Computed values

* NbSiAs in P4/nmm: HSE06 density of states within about 0.2 eV of the Fermi level 0.189 states/eV per atom
* Y₂CuZnAs₂O₂ in P-4m2, (110) in-plane biaxial strain of +1.6%: LDA density of states within about 0.2 eV of the Fermi level 0.184 states/eV per atom, energy relative to the unstrained cell 4.131 meV/atom, mean in-plane stress, positive in tension 2.543 GPa
* TiMnTe4 in P-3m1, +2.25% shear strain between [11-20] and [0001]: r²SCAN+rVV10 density of states within about 0.2 eV of the Fermi level 0.489 states/eV per atom, spin polarisation near the Fermi level 53.30 %, largest spin moment on one atom 3.621 μB, energy relative to the unstrained cell 0.452 meV/atom, shear stress 0.237 GPa
* MgLu₃O in Pm-3m: HSE06 density of states within about 0.2 eV of the Fermi level 0.434 states/eV per atom, shear modulus (Hill average) 53.76 GPa, Young's modulus (Hill average) 130.4 GPa, elastic constant C11 133.5 GPa, elastic constant C12 46.60 GPa, elastic constant C44 61.99 GPa
* Sn₂CGe in Fmm2: PBEsol density of states within about 0.2 eV of the Fermi level 0.305 states/eV per atom, mean Fermi velocity 7.591 10⁵ m/s
* CaLaNi₂Si₄ in Amm2, under biaxial strain of +3% in the (100) plane, other dimensions fixed: r2SCAN density of states within about 0.2 eV of the Fermi level 0.407 states/eV per atom, energy relative to the unstrained cell 22.20 meV/atom, mean in-plane stress, positive in tension 6.345 GPa
* BaCoIn3 in Pm-3m: PBEsol+SOC (remark: doubtful) density of states within about 0.2 eV of the Fermi level 0.587 states/eV per atom
* TiRhP in P-62m: HSE06 density of states within about 0.2 eV of the Fermi level 0.318 states/eV per atom
* Cu₃Zn in P4/mmm: SOGGA11 density of states within about 0.2 eV of the Fermi level 0.317 states/eV per atom, mean Fermi velocity 9.221 10⁵ m/s, Drude plasma energy (mean over directions) 8.284 eV, Drude plasma energy (in the basal plane) 8.324 eV, Drude plasma energy (along c) 8.205 eV, resistivity times mean free path, ρλ (mean over directions) 7.689 10⁻¹⁶ Ω m²
* ReNiPdSe₆ in P312, using the MnNiPdSe₆ cell parameters: PBEsol+SOC density of states within about 0.2 eV of the Fermi level 0.752 states/eV per atom
* ordered Zr₀.₂₅Hf₀.₇₅C in Pmmm, using the ZrNb₃C₄ cell parameters: HSEsol density of states within about 0.2 eV of the Fermi level 0.087 states/eV per atom
* Ta₃Rh in Pm-3n: PBEsol density of states within about 0.2 eV of the Fermi level 0.508 states/eV per atom, shear modulus (Hill average) 114.5 GPa, Young's modulus (Hill average) 296.8 GPa, elastic constant C11 482.6 GPa, elastic constant C12 123.3 GPa, elastic constant C44 83.93 GPa